Simulation summary

formula & theory & remark & Ed − EF (outermost-layer Au atoms) [eV] & Ed − EF (outermost-layer W atoms) [eV] \\
\hline
W(110) with 1/4 ML of substitutional Au in the topmost layer & r2SCAN+rVV10 & the added element's arrangement is assumed & -4.18 & -0.02 \\